Q: What does DFT-PBEsol give for Cs₂AuCuSe₂ (010) in C2/m (film thickness 5.4 Å)?
A: The surface energy is 0.20 J/m².

Q: What does DFT-PBEsol give for Mg₅Pt₆In in Immm (remark: without LO-TO splitting)?
A: The top optical phonon is 334 cm⁻¹.

Task: estimate the DFT (r2SCAN) result for HfV₄W₄ in Imm2.
Answer: volume 15.3 Å³ per atom

Q: What does DFT-PBEsol give for YbNi₂As₂ in Fmmm (remark: doubtful: it relaxed to a cell whose proportions differ from the given one's by over 8%)?
A: The elastic Debye temperature is 301.4 K.

Task: estimate the HSE06+SOC result for a neutral Te vacancy defect (8-fold site) in K₆MnTe₄ in P6₃mc (simulation box of 44 atoms).
Answer: calculated widest gap near the Fermi level 1.252 eV, calculated gap between filled and empty levels 0.767 eV, net spin moment of the cell 19.99 μB, largest spin moment on one atom 4.488 μB and largest orbital moment on one atom, in size 0.017 μB

Task: estimate the HISS result for W substituting for Sn (5-fold site) in ZrSnS3Se in P1 (1 in 4).
Answer: density of states within about 0.4 eV of the Fermi level 0.075 states/eV per atom

Q: What does r²SCAN-L give for Sb on the W site (site 1 of 2) in NbW₃Se₈ in Imm2 (1 of 6 replaced)?
A: The density of states within about 0.4 eV of the Fermi level is 0.229 states/eV per atom.

Task: estimate the hybrid DFT (HSE06) result for Ca8As4BrClI2 in P2/m.
Answer: calculated band gap 2.29 eV

Task: estimate the DFT (r2SCAN) result for a neutral native As interstitial in ordered In₀.₂₅Ga₀.₇₅P₀.₅As₀.₅ in R3m (simulation box of 48 atoms).
Answer: largest shift of a host atom 1.372 Å

Q: What does hybrid DFT (HSE06) give for MgTaNi₂ (110) in P4/mmm (film thickness 6.5 Å)?
A: The density of states within about 0.2 eV of the Fermi level is 0.369 states/eV per atom.

Task: estimate the DFT-PBEsol result for HfTi2CrC4 in C2/m (remark: without LO-TO splitting).
Answer: top optical phonon 738 cm⁻¹

Task: estimate the DFT (r2SCAN) result for TaRu₂Rh in P4/mmm.
Answer: density of states within about 0.4 eV of the Fermi level 0.903 states/eV per atom

Task: estimate the HSE12 result for a (10-10) film of Ti2NiAl3 (about 9 Å thick (on the ordered crystal's own axes)) (remark: doubtful).
Answer: work function 4.02 eV

Q: What does DFT (r2SCAN) give for Ge on the Sc site in rock-salt ScSe in Fm3̄m (1 of 16 replaced)?
A: The substitution energy is 3.81 eV.

Q: What does DFT (r2SCAN) give for NiPd₃Pt₄Bi₈ in P3̄m1?
A: The energy of formation is -0.25 eV per atom.

Task: estimate the hybrid DFT (HSE06) result for C on the O site (2-fold site) in Ba₅V₅O₁₄ in P3̄m1 (1 of 14 replaced).
Answer: density of states within about 0.4 eV of the Fermi level 0.011 states/eV per atom, net spin moment of the cell 5 μB and largest spin moment on one atom 1.671 μB